DFT results

Task: estimate the DD-RSH-CAM result for substitutional Li on the Ga site (Li_Ga) in corundum-type gallium oxide (remark: this charge state isn't settled).
Answer: distance from the Li atom to its nearest neighbour, O (charge +4) 1.83 Å and displacement of the Li atom from the lattice site (charge +4) 0.75 Å

Task: estimate the HSE06 result for substitutional Li on the Zr site (Li_Zr) in ordered Hf0.5Zr0.5O2 (P-1) (ordered alloy).
Answer: distance from the Li atom to its nearest neighbour, O (charge +1) 1.91 Å, displacement of the Li atom from the lattice site (charge +1) 0.80 Å, distance from the Li atom to its nearest neighbour, O (charge 0) 1.91 Å, displacement of the Li atom from the lattice site (charge 0) 0.58 Å, distance from the Li atom to its nearest neighbour, O (charge -1) 1.94 Å and displacement of the Li atom from the lattice site (charge -1) 0.35 Å

Q: What does r2SCAN give for substitutional Li on the Al site (Li_Al) in magnesium aluminate spinel (Fd-3m)?
A: The distance from the Li atom to its nearest neighbour, O (charge -1) is 1.93 Å and the displacement of the Li atom from the lattice site (charge -1) is 0.19 Å.